Calculated properties

Li2PbSnI6 in R3
functional: r²SCAN+rVV10
field gradient Vzz (Pb): 1.00 ×10²¹ V/m²
field gradient's asymmetry (Pb): 0.00
field gradient Vzz (Sn): -0.176 ×10²¹ V/m²
field gradient's asymmetry (Sn): 0.00

Fr3ZnH5 in I4/mcm
functional: r²SCAN
field gradient Vzz (Zn): -0.54 ×10²¹ V/m²
field gradient's asymmetry (Zn): 0.00
quadrupole coupling size (Zn): 1.59 MHz
highest NQR line (Zn): 0.478 MHz

potassium barium cerium fluoride K₂BaCeF₈ in I4̄m2
functional: r²SCAN
field gradient Vzz (Ba): -4.44 ×10²¹ V/m²
field gradient's asymmetry (Ba): 0.00
quadrupole coupling size (Ba): 25.4 MHz
highest NQR line (Ba): 12.7 MHz
field gradient Vzz (Ce): -0.29 ×10²¹ V/m²
field gradient's asymmetry (Ce): 0.00

KNaN in C2/m
functional: r²SCAN+rVV10
field gradient Vzz (K): 1.25 ×10²¹ V/m²
field gradient's asymmetry (K): 0.35
quadrupole coupling size (K): 1.82 MHz
highest NQR line (K): 0.927 MHz
field gradient Vzz (Na): 0.23 ×10²¹ V/m²
field gradient's asymmetry (Na): 0.60

MgIn₂Te₄ (magnesium indium telluride) in I4̄
functional: r²SCAN+rVV10
field gradient Vzz (Mg): -0.092 ×10²¹ V/m²
field gradient's asymmetry (Mg): 0.00
quadrupole coupling size (Mg): 0.445 MHz
highest NQR line (Mg): 0.133 MHz
field gradient Vzz (Te): -30.8 ×10²¹ V/m²
field gradient's asymmetry (Te): 0.60

silver palladium tin fluoride Ag₂PdSnF₈ in P1̄
functional: r²SCAN
field gradient Vzz (Ag): 3.16 ×10²¹ V/m²
field gradient's asymmetry (Ag): 0.72
field gradient Vzz (Sn): 13.0 ×10²¹ V/m²
field gradient's asymmetry (Sn): 0.38

lanthanum gold silicide La₅AuSi₂ in I4/mcm
functional: r²SCAN
field gradient Vzz (Si): 2.19 ×10²¹ V/m²
field gradient's asymmetry (Si): 0.50

ytterbium digermanate pyrochlore
functional: r²SCAN
field gradient Vzz (Ge): 1.87 ×10²¹ V/m²
field gradient's asymmetry (Ge): 0.00
quadrupole coupling size (Ge): 8.87 MHz
highest NQR line (Ge): 1.48 MHz

SrLa₈Co₂ intermetallic in C2/m
functional: r²SCAN
field gradient Vzz (Sr): 6.93 ×10²¹ V/m²
field gradient's asymmetry (Sr): 0.09
quadrupole coupling size (Sr): 51.1 MHz
highest NQR line (Sr): 8.51 MHz
field gradient Vzz (Co): 10.4 ×10²¹ V/m²
field gradient's asymmetry (Co): 0.01

C₄H₄CdCl₂N₆ in C2/c
functional: r²SCAN+rVV10
field gradient Vzz (Cd): -1.38 ×10²¹ V/m²
field gradient's asymmetry (Cd): 0.48

LaYO₃ (lanthanum yttriate) in P2₁/m
functional: r²SCAN
field gradient Vzz (La): 17.9 ×10²¹ V/m²
field gradient's asymmetry (La): 0.67
quadrupole coupling size (La): 89.1 MHz
highest NQR line (La): 18.2 MHz
field gradient Vzz (Y): -11.7 ×10²¹ V/m²
field gradient's asymmetry (Y): 0.50

YSc₃ intermetallic in Pmmn
functional: r²SCAN
field gradient Vzz (Y): -0.52 ×10²¹ V/m²
field gradient's asymmetry (Y): 0.90

HfTl₂Br₄F₂ in C2/m
functional: r²SCAN+rVV10
field gradient Vzz (Tl): -3.63 ×10²¹ V/m²
field gradient's asymmetry (Tl): 0.51
field gradient Vzz (Hf): -49.5 ×10²¹ V/m²
field gradient's asymmetry (Hf): 0.03
quadrupole coupling size (Hf): 4036 MHz
highest NQR line (Hf): 865 MHz

Mg₃PtBi intermetallic in P2₁/m
functional: r²SCAN
field gradient Vzz (Bi): 34.9 ×10²¹ V/m²
field gradient's asymmetry (Bi): 0.48
quadrupole coupling size (Bi): 356 MHz
highest NQR line (Bi): 58.2 MHz

C₁₃H₁₄Cl₂SiZr in P1̄
functional: r²SCAN+rVV10
field gradient Vzz (Zr): -2.77 ×10²¹ V/m²
field gradient's asymmetry (Zr): 0.97
quadrupole coupling size (Zr): 11.8 MHz
highest NQR line (Zr): 3.14 MHz
field gradient Vzz (Si): -2.30 ×10²¹ V/m²
field gradient's asymmetry (Si): 0.62

C₁₄H₁₂BrNO in P1̄
functional: r²SCAN+rVV10
field gradient Vzz (O): -17.2 ×10²¹ V/m²
field gradient's asymmetry (O): 0.21
quadrupole coupling size (O): 10.6 MHz
highest NQR line (O): 3.17 MHz
field gradient Vzz (N): -10.3 ×10²¹ V/m²
field gradient's asymmetry (N): 0.21

CaMgAu₄ intermetallic in P6/mmm
functional: r²SCAN
field gradient Vzz (Ca): -0.53 ×10²¹ V/m²
field gradient's asymmetry (Ca): 0.00
quadrupole coupling size (Ca): 0.522 MHz
highest NQR line (Ca): 0.112 MHz

RbTlS5 in Cm
functional: r²SCAN+rVV10
field gradient Vzz (Rb): 5.06 ×10²¹ V/m²
field gradient's asymmetry (Rb): 0.63
quadrupole coupling size (Rb): 16.3 MHz
highest NQR line (Rb): 8.70 MHz
field gradient Vzz (Tl): 8.82 ×10²¹ V/m²
field gradient's asymmetry (Tl): 0.76

BaAg2SiTe3S in Cm
functional: r²SCAN+rVV10
field gradient Vzz (Ag): 9.00 ×10²¹ V/m²
field gradient's asymmetry (Ag): 0.12
field gradient Vzz (Ba): 1.93 ×10²¹ V/m²
field gradient's asymmetry (Ba): 0.32
quadrupole coupling size (Ba): 11.0 MHz
highest NQR line (Ba): 5.61 MHz

YSi (yttrium monosilicide) in Pnma
functional: r²SCAN
field gradient Vzz (Y): -1.98 ×10²¹ V/m²
field gradient's asymmetry (Y): 0.18
field gradient Vzz (Si): -2.83 ×10²¹ V/m²
field gradient's asymmetry (Si): 0.56

yttrium scandium gold oxide Y₂ScAuO in P4/mmm
functional: r²SCAN
field gradient Vzz (Y): 1.17 ×10²¹ V/m²
field gradient's asymmetry (Y): 0.72
field gradient Vzz (Sc): -3.70 ×10²¹ V/m²
field gradient's asymmetry (Sc): 0.00
quadrupole coupling size (Sc): 19.7 MHz
highest NQR line (Sc): 4.21 MHz

ZnCu₂Sr₂O₂S₂ in I4/mmm
functional: r²SCAN
field gradient Vzz (Sr): -0.018 ×10²¹ V/m²
field gradient's asymmetry (Sr): 0.00
quadrupole coupling size (Sr): 0.129 MHz
highest NQR line (Sr): 0.022 MHz
field gradient Vzz (Cu): 0.64 ×10²¹ V/m²
field gradient's asymmetry (Cu): 0.00

EuPtAl2Ge in I4mm
functional: r²SCAN
field gradient Vzz (Eu): 7.06 ×10²¹ V/m²
field gradient's asymmetry (Eu): 0.01
quadrupole coupling size (Eu): 154 MHz
highest NQR line (Eu): 46.2 MHz
field gradient Vzz (Al): 2.87 ×10²¹ V/m²
field gradient's asymmetry (Al): 0.47

titanium tantalum boride Ti₂TaB in Cmcm
functional: r²SCAN
field gradient Vzz (Ti): -1.27 ×10²¹ V/m²
field gradient's asymmetry (Ti): 0.16
quadrupole coupling size (Ti): 7.56 MHz
highest NQR line (Ti): 1.62 MHz
field gradient Vzz (Ta): 24.0 ×10²¹ V/m²
field gradient's asymmetry (Ta): 0.97